Computed values

trigonal Ge<sub>3</sub>TeSe<sub>2</sub> (P3m1), T/K = 300 by r2SCAN+rVV10 → frequency at 50% cumulative lattice thermal conductivity for 100 nm grains 61 cm^-1, frequency at 90% cumulative lattice thermal conductivity for 100 nm grains 131 cm^-1
Bi3O4Cl (C2/c) by DFT-r2SCAN → electron Fröhlich coupling constant 1.99, polaron binding energy for electrons 75 meV, m*<sub>pol</sub> (electron) 0.54 m_e, hole Fröhlich coupling constant 8.45, average ħω_LO 37 meV